First-principles data

When GaAl$_{3}$SbAs$_{3}$ in R3m (-3.6% uniaxial strain along [1-100]) is calculated with M08-HX, the computed lowest direct band-gap energy E$_{dir}$ is 3.581 eV.

We ran r2SCAN50 on stannite Cu2ZnGeS4 in I-42m and found that its computed lowest direct band-gap energy E$_{dir}$ is 4.746 eV. Measurements on Cu2ZnGeS4 (I-42m) find a band gap of 2.25 eV (stannite, 300 K, direct).

When chalcopyrite AgAlSe2 in I-42d is calculated with DFT-r2SCAN, the computed lowest direct band-gap energy E$_{dir}$ is 1.776 eV. Measurements on it find a band gap of 2.55 eV (chalcopyrite).

When Zr$_{3}$Si$_{4}$C$_{7}$ in R3m is calculated with optB88-vdW, the computed lowest direct band-gap energy E$_{dir}$ is 0.920 eV.

When SrGeTeO$_{6}$ in P312 is calculated with DD-r2SCANH, the computed lowest direct band-gap energy E$_{dir}$ is 7.037 eV.

We ran DFT (LDA) on Sc$_{3}$CuO$_{6}$ in P$\bar{1}$ (-1.5% biaxial strain in the (010) plane) and found that its computed lowest direct band-gap energy E$_{dir}$ is 0.784 eV.

When Ge3SeTe2 in P3m1 (-1.2% biaxial strain in the (0001) plane) is calculated with DFT-PBEsol, the computed lowest direct band-gap energy E$_{dir}$ is 0.483 eV.

When CdGaAsSe in R3m is calculated with PBEsol0, the computed lowest direct band-gap energy E$_{dir}$ is 1.591 eV.

We ran DFT-PBEsol on AgZnSbO$_{4}$ in I$\bar{4}$ and found that its computed lowest direct band-gap energy E$_{dir}$ is 0.504 eV.

We ran r2SCANh on Mg$_{4}$ZnO$_{5}$ in R$\bar{3}$m (+0.8% biaxial strain in the (0001) plane) and found that its computed lowest direct band-gap energy E$_{dir}$ is 5.094 eV.

When B4P3Sb in P3m1 (+1% uniaxial strain along [1-100], other dimensions held) is calculated with HSE12s, the computed lowest direct band-gap energy E$_{dir}$ is 1.782 eV, the strain energy is 1.470 meV atom⁻¹ and the uniaxial stress (tension positive) is 3.595 GPa.

We ran GW (G0W0 from HSE06) on TaIrSi in F$\bar{4}$3m (-2.25% biaxial strain in the (001) plane, other dimensions held) and found that its computed lowest direct band-gap energy E$_{dir}$ is 1.983 eV.